Calculated properties

crystal	symmetry	case	theory	remark	result
fluorinated wz-ZnO(10$\bar{1}$0) (11.9 F/nm²) with adsorbed BCl$_{3}$	-	associative (non-dissociative) adsorption at 0.75 nm⁻²	RPBE-D3//r²SCAN+rVV10	not checked against measurements; the surface is metastable, as it has a lower form; at best metastable, as a reacted form is lower in r2SCAN+rVV10; a bond of the surface opens	adsorption energy (negative if bound) -0.58 eV
Sc(CH3NCH2)(N(CH3)2)2 adsorbed on Sc/Si-terminated ScSi(010) (axes c < a < b)	-	-	r²SCAN+rVV10//rev-vdW-DF2	the same calculation in rev-vdW-DF2 missed its lab check; the program warned about an electronic state	formation energy (against Sc(s), CH4(g), NH3(g) and H2(g)) 1.26 eV
gas-phase electron–SiH$_{2}$(SH) collision process yielding the SiH(SH)⁺ fragment ion, a neutral H atom and 2 free electrons	-	-	r²SCAN-D4//ωB97X-D3(BJ)	not checked against measurements	thermochemical threshold energy at 0 K 11.08 eV
OH-terminated α-cristobalite SiO$_{2}$(101), 4.9 single SiOH/nm²	-	reaction Si-O-H* + HfCl4 → Si-O-HfCl3* + HCl (next cycle's ligand exchange; following O-H* + SiCl4 → O-SiCl3* + HCl and then O-SiCl3* + H2O → O-SiCl2(OH)* + HCl and then O-SiCl2(OH)* + H2O → O-SiCl(OH)2* + HCl and then O-SiCl(OH)2* + H2O → O-Si(OH)3* + HCl; the grafted Si is bonded to one O of the surface), surface cell area 1.63 nm²	RPBE//r²SCAN+rVV10	not checked against measurements	adsorption energy before reaction (negative if bound) -0.01 eV; reaction energy (from the separated reactants to the separated products) 0.11 eV; reaction energy (from the separated reactants to the adsorbed products, before desorption) 0.30 eV; desorption energy of the gaseous product -0.18 eV
Al(CH₃CH(CH₂)CH₃)2* + RuCl₄* → Al(CH₃CH(CH₂)CH₃)2Cl* + RuCl₃* on the Al-terminated RuAl(100) surface	-	-	r²SCAN+rVV10//rev-vdW-DF2	the same calculation in rev-vdW-DF2 missed its lab check; the barrier may be too low, as DFT didn't follow the whole path	activation barrier from the separately adsorbed reactants 0.29 eV
Ge(111) with one Cl bonded to every outermost Ge atom	-	etch step (*Ge)3GeCl + H(g) → (*Ge)2GeHCl + *Ge• (H• breaking the Ge-Ge back bond), surface unit cell of 1.25 nm²	RPBE//r²SCAN+rVV10	not checked against measurements; its electronic state is in doubt	reaction energy (from the separated reactants to the product) -0.47 eV
gas-phase reaction GeH3F → GeH3 + F	-	-	a collision-limit estimate on r²SCAN-D4//PBE0-D3(BJ)	not checked against measurements	log10 of an upper bound on the high-pressure rate constant in s⁻¹ (200 °C) -39.5; log10 of an upper bound on the high-pressure rate constant in s⁻¹ (300 °C) -29.7; log10 of an upper bound on the high-pressure rate constant in s⁻¹ (400 °C) -22.7
Σ3 (110) twist grain boundary in rock-salt TiN	-	-	RPBE	not checked against measurements	grain boundary energy 2.100 J/m²
InGaZnO$_{4}$ (amorphous, low density, 5.24 g/cm³)	-	In atom (bonded to 4 O; 3.75 Å from the defect) at interstitial H (charge -1; as H on metal; nearest metals Zn at 1.6 Å, Zn at 1.7 Å, Ga at 2.7 Å, Zn at 3.1 Å and In at 3.1 Å)	r2SCAN	not checked against measurements; a learned potential made the glass; usually not the lowest form at this charge; without the cell's charged background, about 0.2 eV higher per unit of positive charge; with the core hole its sign may differ	initial-state In 1s binding-energy shift (relative to its element's mean in the defect-free film) 0.21 eV; initial-state In 1s binding-energy shift (relative to the same atom without the defect) 0.04 eV
scandium replacing gallium paired with a vacancy of nitrogen at the 180-degree domain wall on (10$\bar{1}$0) in wurtzite GaN	-	IDB* zigzag inversion boundary, net charge +1 on the defect, crystal coordinates (0.333, 0.667, 0) and (0.333, 0.667, -0.5) in the non-polar parent cell, defect density on the wall 1 per 99 Å², wall moving as a whole flat front	HSE06 on r²SCAN+rVV10 geometries	not checked against measurements	barrier for the same area of wall without the defect 3.425 eV
gas-phase dissociative ionization e⁻ + BMe2(StBu) → BMe2 + StBu⁺ (rearranged) + 2 e⁻	-	-	ωB97M-V//ωB97X-D3(BJ)	not checked against measurements	thermochemical threshold energy at 0 K 10.85 eV
hydroxylated monoclinic HfO2(-111), with 2.3 terminal OH and 2.3 bridging OH per nm²	-	band of the antisymmetric Hf-O stretch of O bonded to three Hf (mixed with the skeletal bend at Hf bonded to Cl and six O; one mode per cell) at the reacting site before the step O-HfCl3* + H2O → O-HfCl2(OH)* + HCl (earlier: HfCl4 binds at O-H and loses Cl as HCl), 1.3 nm² cell	r²SCAN+rVV10	not checked against measurements	infrared intensity (per cell, field normal to the surface) 85 km/mol
interstitial H in amorphous In-Ga-Zn oxide (In:Ga:Zn = 1:3:6)	-	154-atom sample no. 4	HSE06 (relaxed in HSE06)	a learned potential made the glass; the activation energy is too high, to judge by measurements	long-range migration barrier from the deepest site (charge +1) 1.15 eV
Langmuir–Hinshelwood step acac(a) + CH$_{3}$OH(a) → Hacac(a) + CH$_{3}$O(a) over Mo(111)	-	Hacac: acetylacetone (enol), acac: acetylacetonate	RPBE//rev-vdW-DF2	not checked against measurements	reaction energy (each species adsorbed separately) 0.14 eV
the gas-phase dissociation ZnEt(NCO)⁻ → ZnEt + NCO⁻	-	-	ωB97M-V//ωB97X-D3(BJ)	not checked against measurements	dissociation energy at 0 K 1.33 eV
amorphous SiO2 with one OH group to six Si (modelled as Si36O75H6)	-	one H2O molecule, at one cell's bottleneck, in a ring of 7 Si and 7 O atoms, centred 2.25 Å from the nearest atom of the undisturbed glass, closest contact H to O 1.62 Å, at the transition state	r²SCAN+rVV10	the glass is a bond-switching model; a lower path may be missing	harmonic wavenumber of the guest with the glass held still (7th highest mode) 390 cm-1; harmonic wavenumber of the guest with the glass held still (8th highest mode) 300 cm-1
Si(100)-(2×1):H with one H on each dimer atom	-	etch step (*Ge)2(*SiH)SiH + HCl(g) → (*Ge)2SiHCl + *SiH2 (HCl breaking the Si-Si dimer bond; Ge in place of two of the site's Si neighbours), surface unit cell of 1.18 nm²	r²SCAN+rVV10	this method missed its lab check on barriers	activation barrier (from the adsorbed state) 1.30 eV; transition-state energy (relative to the separated reactants) 1.16 eV; reverse barrier 2.13 eV; overall barrier (largest rise from any state to a later one) 1.30 eV
a regular O atom near the interface of amorphous SiO2 on β-Ga2O3(-201)	-	5.8 Å into the amorphous SiO2 from interface 2, total charge +1, reaction: among the atoms of O-H, a step that breaks O-H and forms O-H	r²SCAN + harmonic transition-state theory	one path at one site in one model; a more direct path may be much lower; only H's modes are counted; no tunnelling; not checked against measurements	kinetic isotope effect on the forward rate, hydrogen over deuterium (at 125 °C) 2.8; kinetic isotope effect on the forward rate, hydrogen over deuterium (at 400 °C) 1.9; kinetic isotope effect on the reverse rate, hydrogen over deuterium (at 125 °C) 3.5; kinetic isotope effect on the reverse rate, hydrogen over deuterium (at 400 °C) 2.3
amorphous oxide with a metal composition of In:Ga:Zn = 1:2:1	-	O atom (bonded to 1 In and 2 Ga at 1.83 to 2.32 Å), pristine, quenched model 4	HSE06 on r²SCAN geometries	such values missed their lab check; a learned potential made the glass	quadrupole coupling C_Q of ¹⁷O 6.58 MHz
bare Ru(10-10)	-	surface Ru atom (bonded to 8 Ru; level with the surface's top heavy atom; one of 8 alike)	r²SCAN+rVV10	-	shortest bond length Ru-Ru 2.59 Å; longest bond length Ru-Ru 2.70 Å
BaAlGeF	P4/nmm	r2SCAN structure	LAK + Boltzmann transport with a constant relaxation time	the same calculation in r2SCAN missed its lab check on Hall coefficients for a constant mean free path; the mean Hall coefficient's sign depends on the scattering that is assumed; may not be converged; so anisotropic that a polycrystal's value can lie far from the mean; numerically unsure, as it hardly conducts in one direction	ordinary weak-field Hall coefficient at 295 K (negative if electron-like) (field along a) -49.0 ×10⁻¹⁰ m³/C; ordinary weak-field Hall coefficient at 295 K (negative if electron-like) (field along c) -16.8 ×10⁻¹⁰ m³/C; ordinary weak-field Hall coefficient at 295 K (negative if electron-like) (averaged over directions) -38.3 ×10⁻¹⁰ m³/C
amorphous Ga-Zn oxide (Ga:Zn = 1:2)	-	Zn atom (bonded to 4 O at 1.91 to 2.01 Å), defect-free, quenched sample 1	LAK on r²SCAN geometries	such values missed their lab check; a learned potential made the glass	quadrupole coupling C_Q of ⁶⁷Zn 14.1 MHz
parallel InSe bilayer along the AbbA BccB → AbbA CaaC sliding path	-	at 4 GPa vertical pressure, sites listed from the bottom up, capitals for anions	optB86b-vdW	not checked against measurements; sensitive to the choice of valence shells	energy of a shear domain wall (Frenkel-Kontorova model) 1.129 eV/nm; energy of a tensile domain wall (Frenkel-Kontorova model) 1.872 eV/nm; width of a tensile domain wall (Frenkel-Kontorova model) 3.04 nm
atomic H overlayer on the Si-Ti co-terminated (0001) face of Ti$_{5}$Si$_{3}$	-	1.44 nm² surface supercell	optB88-vdW//rev-vdW-DF2	not checked against measurements; its magnetic state may differ from rev-vdW-DF2's	mean formation energy per adsorbate (14.6 per nm², against H2(g)) -0.45 eV; mean formation energy per adsorbate (23.6 per nm², against H2(g)) -0.21 eV
body-centered cubic Mo$_{0.75}$Ta$_{0.25}$ random alloy midway through 1/2[1$\bar{1}$1] slip on the (110) plane	-	no segregation	r2SCAN	rough	expansion normal to the fault 0.19 Å
cluster of 3 Pd atoms on the bare (0001) surface of α-Al$_{2}$O$_{3}$	-	minimum-energy configuration found, non-reacted with the surface	PBEsol	the same calculation in r2SCAN+rVV10 missed its lab check; the flat form isn't level	binding energy per atom against isolated adatoms (positive if bound) 0.73 eV; energy to detach one atom as an isolated adatom 1.34 eV; energy per atom relative to the bulk metal 2.01 eV; binding energy per atom against free atoms (positive if bound) 2.43 eV
gaseous AlCl2(NHMe)	-	name: dichloro(methylamido)aluminium	PBE0-D3(BJ)//ωB97X-D3(BJ)	-	vertical ionization energy 9.37 eV
H atom loss from gaseous CH$_{2}$SiH$_{3}$ to form SiH$_{2}$CH$_{2}$	-	parent molecule: silylmethyl radical	r²SCAN-D4//ωB97X-D3(BJ)	not checked against measurements	bond dissociation energy at 0 K 2.52 eV
interstitial Mo inside the layer in free-standing monolayer 2H-MoSe2	-	-	r²SCAN+rVV10	the same atoms are lower as another defect; not checked against measurements	binding energy of the free neutral atom to the sheet (positive if bound) 1.40 eV
the gas-phase dissociative ionization e⁻ + B(SiCl3)Cl2 → B(SiCl3)Cl + Cl⁺ + 2 e⁻	-	-	ωB97M-V//ωB97X-D3(BJ)	not checked against measurements	thermochemical threshold energy at 0 K 18.13 eV
H$_{2}$O on amorphous Si$_{3}$N$_{4}$ bearing NH$_{2}$ and NH at 4.3 and 4.3 per nm², respectively	-	associative (non-dissociative) adsorption at 0.86 nm⁻²	RPA@PBEsol//r²SCAN+rVV10	not checked against measurements; one small patch, and a learned potential made the glass; the surface is metastable, as it has a lower form	adsorption energy (negative if bound) -0.58 eV
ZrO2	P42/nmc	Ag on Zr's site	r²SCAN with HSE06 band edges	less sure for a partly filled d or f shell; the host's gap may be too narrow	transition level above valence band (-1/-2) 2.00 eV; transition level below conduction band (-1/-2) 3.71 eV; transition level above valence band (-2/-3) 2.64 eV; transition level below conduction band (-2/-3) 3.07 eV